Task: estimate the r2SCAN+rVV10 with HSE06 band edges result for Cu2CdSiS4(010) with a δ-NbN(100) overlayer (remark: this method failed a lab check: a barrier's change between two metals on one substrate).
Answer: Schottky barrier to the conduction band 0.40 eV and Schottky barrier to the valence band 1.96 eV

Q: What does r2SCAN with HSE06 band edges give for 4H-SiC(000-1) contacted by Cu (remark: this method failed its lab check)?
A: The Schottky barrier to the conduction band is 1.13 eV and the Schottky barrier to the valence band is 2.01 eV.
Measurements on Cu on SiC (4H) find a Schottky barrier for electrons of 1.6 eV (300 K, n-type, I-V). Measurements on Cu on SiC (6H) find a Schottky barrier for holes of 1.53 eV (single crystal, (0001) face, p-type, interface formed at 400 C, capacitance-voltage).

Task: estimate the r2SCAN with hybrid band edges result for a-Y0.9Si0.1O1.33N0.15 on top of GaN (remark: a learned potential made the glass; this method failed a lab check: barrier for electrons).
Answer: electron injection barrier 1.525 eV

Task: estimate the r2SCAN with HSE06 band edges result for Ge(001) contacted by HfAl3 (remark: this method failed its lab check).
Answer: Schottky barrier to the conduction band 0.50 eV and Schottky barrier to the valence band 0.15 eV

Task: estimate the r2SCAN with HSE06 band edges result for Si(110) contacted by WSi2, with O segregated at the interface (remark: this method failed its lab check).
Answer: Schottky barrier to the conduction band 0.55 eV and Schottky barrier to the valence band 0.57 eV

Task: estimate the r2SCAN with HSE06 band edges result for AuCu on AlSb(001) (remark: this method failed its lab check).
Answer: Schottky barrier to the conduction band 1.08 eV and Schottky barrier to the valence band 0.49 eV

Task: estimate the r2SCAN with hybrid band edges result for amorphous Hf0.6Mg0.4O1.37N0.15 on 4H-SiC (remark: a learned potential made the glass; this method failed a lab check: barrier for electrons).
Answer: electron injection barrier 0.706 eV

Q: What does r2SCAN with hybrid band edges give for a-Ta0.9Pr0.1O2.4 on top of GaN (remark: a learned potential made the glass; this method failed a lab check: barrier for electrons; 4f levels left out)?
A: The electron injection barrier is 1.342 eV.

Task: estimate the r2SCAN with HSE06 band edges result for Nb3Te on AlGaN2(0001) (remark: this method failed its lab check).
Answer: Schottky barrier to the conduction band 1.30 eV and Schottky barrier to the valence band 2.88 eV

Task: estimate the r2SCAN+rVV10 with HSE06 band edges result for Pnma PdSi(101) on F-43m GaAs(110) (remark: this method failed a lab check: a barrier's change between two metals on one substrate).
Answer: Schottky barrier to the conduction band 0.91 eV and Schottky barrier to the valence band 0.40 eV

Task: estimate the r2SCAN+rVV10 with HSE06 band edges result for I4/mmm HfH2(101) on Fm-3m CeO2(111) (remark: this method failed a lab check: a barrier's change between two metals on one substrate).
Answer: Schottky barrier to the conduction band 0.69 eV and Schottky barrier to the valence band 2.78 eV

Task: estimate the r2SCAN with HSE06 band edges result for InAs(110) contacted by Rh (remark: this method failed a lab check: a barrier's change between two contacts on one III–V crystal; this method failed a lab check: a barrier's change between two nitrides or other such compounds on Si or Ge).
Answer: Schottky barrier to the conduction band -0.51 eV and Schottky barrier to the valence band 0.76 eV

Q: What does r2SCAN with HSE06 band edges give for AuCu3 on diamond(001) (remark: this method failed its lab check)?
A: The Schottky barrier to the conduction band is 4.17 eV and the Schottky barrier to the valence band is 1.12 eV.

Task: estimate the r2SCAN with HSE06 band edges result for Nb3In on Ge(001) (remark: this method failed its lab check).
Answer: Schottky barrier to the conduction band 0.52 eV and Schottky barrier to the valence band 0.13 eV

Task: estimate the r2SCAN+rVV10 with HSE06 band edges result for I4/m Zr5Te4(110) on Fm-3m KH(100) (remark: this method failed a lab check: a barrier's change between two metals on one substrate).
Answer: Schottky barrier to the conduction band 1.36 eV and Schottky barrier to the valence band 3.14 eV

Task: estimate the r2SCAN+rVV10 with HSE06 band edges result for GaGeTe(0001) with a MgPd(110) overlayer (remark: this method failed a lab check: a barrier's change between two metals on one substrate).
Answer: Schottky barrier to the conduction band 0.23 eV and Schottky barrier to the valence band 0.57 eV

Task: estimate the r2SCAN+rVV10 with HSE06 band edges result for BP(110) with a Co2FeAl(110) overlayer (remark: this method failed a lab check: a barrier's change between two metals on one substrate).
Answer: Schottky barrier to the conduction band 1.24 eV and Schottky barrier to the valence band 0.71 eV

Task: estimate the r2SCAN+rVV10 with HSE06 band edges result for BaWO4(001) with a TiIr3(100) overlayer (remark: this method failed a lab check: a barrier's change between two metals on one substrate).
Answer: Schottky barrier to the conduction band 2.14 eV and Schottky barrier to the valence band 4.08 eV

Q: What does r2SCAN with HSE06 band edges give for ZnO(10-10) contacted by Ca (remark: this method failed its lab check)?
A: The Schottky barrier to the conduction band is -0.54 eV and the Schottky barrier to the valence band is 3.04 eV.

Q: What does r2SCAN with HSE06 band edges give for AlGaSb2(001) contacted by ScGe (remark: this method failed its lab check)?
A: The Schottky barrier to the conduction band is 0.33 eV and the Schottky barrier to the valence band is 0.51 eV.

Task: estimate the r2SCAN with HSE06 band edges result for AlGaN2(0001) contacted by Ti5Ge3 (remark: this method failed its lab check).
Answer: Schottky barrier to the conduction band 1.05 eV and Schottky barrier to the valence band 3.13 eV

Task: estimate the r2SCAN with HSE06 band edges result for AlN(0001) contacted by V2Ga5 (remark: this method failed its lab check).
Answer: Schottky barrier to the conduction band 2.75 eV and Schottky barrier to the valence band 2.86 eV

Task: estimate the r2SCAN+rVV10 with HSE06 band edges result for MoS2 monolayer supported on Sn(101) (remark: this method failed a lab check: a barrier's change between two contacts, against spectra).
Answer: Schottky barrier to the conduction band 0.343 eV and Schottky barrier to the valence band 1.735 eV

Q: What does r2SCAN with hybrid band edges give for amorphous Al0.8Er0.2O1.5 on SiGe3 (remark: a learned potential made the glass; this method failed its lab check; 4f levels left out)?
A: The electron injection barrier is 2.297 eV and the hole injection barrier is 3.719 eV.

Q: What does HSE06 give for interstitial H at the Sc3Si5(11-20)/Si(001) interface (1.12×10¹⁴ atoms/cm²) (remark: an idealized interface; the same calculation in r2SCAN failed its lab check)?
A: The Schottky barrier height for electrons, φ_Bn is 0.15 eV and the hole Schottky barrier height is 1.00 eV.

Q: What does r2SCAN+rVV10 with HSE06 band edges give for c-BN(110) with an Ag3Sn(100) overlayer (remark: this method failed a lab check: a barrier's change between two metals on one substrate)?
A: The Schottky barrier to the conduction band is 2.04 eV and the Schottky barrier to the valence band is 3.75 eV.

Q: What does r2SCAN with HSE06 band edges give for Ge(110) contacted by ZrAg (remark: this method failed its lab check)?
A: The Schottky barrier to the conduction band is 0.58 eV and the Schottky barrier to the valence band is 0.07 eV.

Q: What does r2SCAN with hybrid band edges give for a-Zr0.8Mg0.2O1.54N0.17 on top of GaN (remark: a learned potential made the glass; this method failed a lab check: barrier for electrons)?
A: The electron injection barrier is 1.248 eV.

Task: estimate the r2SCAN+rVV10 with HSE06 band edges result for BaSiF6(11-20) with a NdZn(110) overlayer (remark: this method failed a lab check: a barrier's change between two metals on one substrate; 4f levels left out).
Answer: Schottky barrier to the conduction band 2.50 eV and Schottky barrier to the valence band 7.82 eV

Task: estimate the r2SCAN with HSE06 band edges result for CdSe(000-1) contacted by Zr5Si3 (remark: this method failed a lab check: a barrier's change between two contacts on one III–V crystal; this method failed a lab check: a barrier's change between two nitrides or other such compounds on Si or Ge).
Answer: Schottky barrier to the conduction band 0.34 eV and Schottky barrier to the valence band 1.08 eV

Q: What does r2SCAN+rVV10 with HSE06 band edges give for a Bi(0001) coating on lithium niobate-structured LiNbO3(11−20)?
A: The Schottky barrier to the conduction band is 1.13 eV.

Q: What does r2SCAN with HSE06 band edges give for 3C-SiC(110) contacted by CaAu5 (remark: this method failed its lab check)?
A: The Schottky barrier to the conduction band is 0.52 eV and the Schottky barrier to the valence band is 1.71 eV.